ωB97M-V//ωB97X-D3(BJ) run on the gas-phase oxidative addition IrCl(CO)3 + NH3 → IrH(NH2)Cl(CO)3 finished: Eckart κ(T) for the highest transition state at T = 100 °C = 5.3, Eckart κ(T) for the highest transition state at T = 200 °C = 2.5, Eckart κ(T) for the highest transition state at T = 300 °C = 1.8, Eckart κ(T) for the highest transition state at T = 400 °C = 1.5
ωB97M-V//ωB97X-D3(BJ) run on reaction of In(CH3)3 with SiH2Cl2 to form In(SiHCl2)(CH3)2 and CH4 in the gas phase finished: Eckart κ(T) for the highest transition state at T = 100 °C = 6.5, Eckart κ(T) for the highest transition state at T = 200 °C = 2.7, Eckart κ(T) for the highest transition state at T = 300 °C = 1.9, Eckart κ(T) for the highest transition state at T = 400 °C = 1.6
ωB97M-V//ωB97X-D3(BJ) run on gas-phase ligand exchange via proton transfer WF6 + HN(CH3)2 → W(N(CH3)2)F5 + HF finished: Eckart κ(T) for the highest transition state at T = 100 °C = 1, Eckart κ(T) for the highest transition state at T = 200 °C = 1, Eckart κ(T) for the highest transition state at T = 300 °C = 1, Eckart κ(T) for the highest transition state at T = 400 °C = 1
ωB97M-V//ωB97X-D3(BJ) run on the gas-phase oxygen transfer Ru(chd)(CO)2 + N2O → RuO(chd)(CO)2 + N2, chd: 1,3-cyclohexadiene finished: Eckart κ(T) for the highest transition state at T = 100 °C = 1.6, Eckart κ(T) for the highest transition state at T = 200 °C = 1.3, Eckart κ(T) for the highest transition state at T = 300 °C = 1.2, Eckart κ(T) for the highest transition state at T = 400 °C = 1.2
ωB97M-V//ωB97X-D3(BJ) run on reaction of TiCl4 with Si2Cl6 to form Ti(SiCl3)Cl3 and SiCl4 in the gas phase finished: Eckart κ(T) for the highest transition state at T = 100 °C = 1, Eckart κ(T) for the highest transition state at T = 200 °C = 1, Eckart κ(T) for the highest transition state at T = 300 °C = 1, Eckart κ(T) for the highest transition state at T = 400 °C = 1
ωB97M-V//ωB97X-D3(BJ) (ωB97X-V for some structures) run on gas-phase reaction MoOCl4 + HOSiH2OSiH2OH → Mo(OSiH2OSiH2OH)(OH)Cl4, second reactant: a molecular model of a pair of neighbouring silanols; surface modeled: silica finished: Eckart κ(T) for the highest transition state at T = 100 °C = 2.7, Eckart κ(T) for the highest transition state at T = 200 °C = 1.8, Eckart κ(T) for the highest transition state at T = 300 °C = 1.5, Eckart κ(T) for the highest transition state at T = 400 °C = 1.3
ωB97M-V//ωB97X-D3(BJ) run on gas-phase abstraction Rh(Me-amd)(CO)2 + H → Rh(CH3NC(CH3)NCH2)(CO)2 + H2, Me-amd: N,N'-dimethylacetamidinate finished: Eckart κ(T) for the highest transition state at T = 100 °C = 2.5, Eckart κ(T) for the highest transition state at T = 200 °C = 1.8, Eckart κ(T) for the highest transition state at T = 300 °C = 1.5, Eckart κ(T) for the highest transition state at T = 400 °C = 1.3
ωB97M-V//ωB97X-D3(BJ) run on the gas-phase ligand exchange Co(tmeda)Cl2 + Si2H6 → CoH(tmeda)Cl + SiH3SiH2Cl, tmeda: tetramethylethylenediamine finished: Eckart κ(T) for the highest transition state at T = 100 °C = 1, Eckart κ(T) for the highest transition state at T = 200 °C = 1, Eckart κ(T) for the highest transition state at T = 300 °C = 1, Eckart κ(T) for the highest transition state at T = 400 °C = 1
ωB97M-V//ωB97X-D3(BJ) run on gas-phase reaction WF6 + SiH(NH2)3 → WHF5 + SiF(NH2)3, second reactant: a molecular model of a hydride on nitride; surface modeled: silicon nitride finished: Eckart κ(T) for the highest transition state at T = 100 °C = 1, Eckart κ(T) for the highest transition state at T = 200 °C = 1, Eckart κ(T) for the highest transition state at T = 300 °C = 1, Eckart κ(T) for the highest transition state at T = 400 °C = 1
ωB97M-V//ωB97X-D3(BJ) run on gas-phase ligand exchange via proton transfer MoCl5 + CH3CH(CH3)OH → Mo(CH3CH(CH3)O)Cl4 + HCl finished: Eckart κ(T) for the highest transition state at T = 100 °C = 1, Eckart κ(T) for the highest transition state at T = 200 °C = 1, Eckart κ(T) for the highest transition state at T = 300 °C = 1, Eckart κ(T) for the highest transition state at T = 400 °C = 1
ωB97M-V//ωB97X-D3(BJ) run on the gas-phase reaction Si(CH3)3(NHSi(CH3)3) + SiF(OH)(OSiH3)2 → Si(CH3)3(OSiF(OSiH3)2) + Si(CH3)3(NH2), second reactant: a molecular model of a silanol beside a fluoride; surface modeled: silica finished: Eckart κ(T) for the highest transition state at T = 100 °C = 1, Eckart κ(T) for the highest transition state at T = 200 °C = 1, Eckart κ(T) for the highest transition state at T = 300 °C = 1, Eckart κ(T) for the highest transition state at T = 400 °C = 1
ωB97M-V//ωB97X-D3(BJ) run on the gas-phase ligand exchange Zn(CH3)2 + SiH3N(CH3)2 → Zn(N(CH3)2)(CH3) + SiH3CH3 finished: Eckart κ(T) for the highest transition state at T = 100 °C = 1.1, Eckart κ(T) for the highest transition state at T = 200 °C = 1, Eckart κ(T) for the highest transition state at T = 300 °C = 1, Eckart κ(T) for the highest transition state at T = 400 °C = 1
ωB97M-V//ωB97X-D3(BJ) run on gas-phase ligand exchange Ru(C2H5)Cp(CO)2 + AlH(CH3)2 → RuHCp(CO)2 + Al(C2H5)(CH3)2 finished: Eckart κ(T) for the highest transition state at T = 100 °C = 1.1, Eckart κ(T) for the highest transition state at T = 200 °C = 1.1, Eckart κ(T) for the highest transition state at T = 300 °C = 1, Eckart κ(T) for the highest transition state at T = 400 °C = 1
ωB97M-V//ωB97X-D3(BJ) run on vapor-phase conversion of IrCl(CO)3 and Zn(C2H5)2 into Ir(C2H5)(CO)3 and Zn(C2H5)Cl by exchange of ligands finished: Eckart κ(T) for the highest transition state at T = 100 °C = 1, Eckart κ(T) for the highest transition state at T = 200 °C = 1, Eckart κ(T) for the highest transition state at T = 300 °C = 1, Eckart κ(T) for the highest transition state at T = 400 °C = 1
ωB97M-V//ωB97X-D3(BJ) run on vapor-phase conversion of IrF6 and AlCl3 into IrClF5 and AlCl2F by exchange of ligands finished: Eckart κ(T) for the highest transition state at T = 100 °C = 1, Eckart κ(T) for the highest transition state at T = 200 °C = 1, Eckart κ(T) for the highest transition state at T = 300 °C = 1, Eckart κ(T) for the highest transition state at T = 400 °C = 1
ωB97M-V//ωB97X-D3(BJ) run on gas-phase reaction SiCl3(CH2CH2CH3) + cyclo[NHSiH2NHSiH2] → SiCl2(CH2CH2CH3)(NHSiH2NHSiH2Cl), second reactant: a molecular model of a silazane ring of two Si; surface modeled: silicon nitride finished: Eckart κ(T) for the highest transition state at T = 100 °C = 1, Eckart κ(T) for the highest transition state at T = 200 °C = 1, Eckart κ(T) for the highest transition state at T = 300 °C = 1, Eckart κ(T) for the highest transition state at T = 400 °C = 1